product complex of the gas-phase protolysis Nb((CH3)3CN)(N(CH3)2)3 + N2H4 → Nb((CH3)3CN)(N(CH3)2)2(NH2NH) + HN(CH3)2, singlet by ωB97X-D3(BJ) => distance between the Nb and N atoms whose bond is broken in the reaction 2.47 Å, bond order (Mayer) of the Nb–N bond broken on going from reactants to products 0.25, distance between the H and N atoms whose bond is broken in the reaction 2.74 Å, bond order (Mayer) of the H–N bond broken on going from reactants to products 0.00, r(Nb–N) for the bond made in the reaction 2.08 Å, Mayer bond order for the niobium–nitrogen bond established in the course of the reaction 1.10